## InGaZnO4 (amorphous, quench rate = 3 K/ps), Zn atom (bonded to 5 O; 3.77 Å from the defect) at an O vacancy holding one H (charge -1; as H on metal; the missing O was bonded to 3 In; nearest metals In at 1.6 Å, In at 2.1 Å, In at 2.2 Å, Ga at 2.9 Å and Ga at 3.5 Å)
HSE06 on r²SCAN geometries results
remark: such values missed their lab check; a learned potential made the glass; metals trap two of the electrons, and in HSE06 such forms are almost never as stable as charge +1
QCC C_Q for Zn-67: 21.5 MHz

## am-SiO2 with a surface OH concentration of 4.1 per nm², Si atom (in C2H6NSi; bonded to H, N and C, and to O of the surface) of the adsorbed product of the step O-SiH(NMe2)2* → O-SiH(NMeCH2)* + HNMe2 (earlier: SiH(NMe2)3 binds at O-H and loses NMe2 as HNMe2), at a coverage of 0.69/nm²
r²SCAN ΔSCF on r²SCAN+rVV10 geometries results
remark: not checked against measurements; one small patch, and a learned potential made the glass; the surface is metastable, as it has a lower form; the product may have lower forms
core-level Si 2p3/2 binding-energy shift (relative to Si bonded to H and 3 N in gaseous SiH(NMe2)3): 1.54 eV
initial-state part of the Si 2p3/2 shift (relative to Si bonded to H and 3 N in gaseous SiH(NMe2)3): 1.94 eV
final-state (screening) part of the Si 2p3/2 shift (relative to Si bonded to H and 3 N in gaseous SiH(NMe2)3): -0.40 eV